Calculated properties

- Sr2AgGa3Ge4 [No. 115], neutral V_Ga (5-fold site), 30-atom supercell, referenced to the pure elements: PET-OMat-S (machine-learned potential) formation energy E_f 0.6 eV
- ordered Ta0.75Nb0.25 [No. 123], neutral V_Ta (next to 8 Ta), Ta-rich limit, 32-atom supercell: r2SCAN formation energy E_f 3.1 eV
- ordered Sn0.125Ge0.875 [No. 6], neutral V_Sn (site 1 of 2), Ge-rich limit, 32-atom supercell: HSE06 (remark: doubtful: it includes the strain energy of another functional's geometry) formation energy E_f 2.9 eV
- MnRh6Pt [Pmmm], neutral H interstitial, 32-atom cell, from the pure elements: r²SCAN+rVV10 (remark: doubtful: it includes the strain energy of another functional's geometry) formation energy E_f 0.0 eV
- Ca2Pt3InGa4 [No. 115], neutral V_Pt (8-fold site), 30-atom supercell, referenced to the pure elements: rev-vdW-DF2 (remark: doubtful: it includes the strain energy of another functional's geometry) formation energy E_f 1.7 eV
- TiPtS2Se2 [No. 6], neutral V_Pt, 24-atom supercell, referenced to the pure elements: MS0 (remark: doubtful: it includes the strain energy of another functional's geometry) formation energy E_f 2.5 eV
- Sc6NiGa2 [No. 189], neutral V_Ga, 27-atom supercell, referenced to the pure elements: GAM (remark: doubtful: it includes the strain energy of another functional's geometry) formation energy E_f 2.7 eV
- Ti3Mn8Al [No. 156], neutral V_Mn (site 1 of 4), 36-atom supercell, referenced to the pure elements: MACE-MPA-0 (machine-learned potential) formation energy E_f 2.7 eV
- Cu5AlP [No. 123], neutral V_Al, 28-atom supercell, referenced to the pure elements: HSE06 (remark: doubtful: it includes the strain energy of another functional's geometry) formation energy E_f 1.7 eV
- Mg4SnSiO8 [P3m1], neutral Sn interstitial, 42-atom cell, from the pure elements: SCAN (remark: doubtful: it includes the strain energy of another functional's geometry) formation energy E_f 3.2 eV
- Ta4W3Mo4 [No. 12], neutral V_W (next to 4 Mo, 2 Ta and 2 W), 44-atom supercell, referenced to the pure elements: SG4 (remark: doubtful: it includes the strain energy of another functional's geometry) formation energy E_f 4.4 eV
- barium zinc oxysulfide (BaZnOS) [No. 29], neutral V_S, 32-atom supercell, referenced to the pure elements: SOGGA (remark: doubtful: it includes the strain energy of another functional's geometry) formation energy E_f 3.4 eV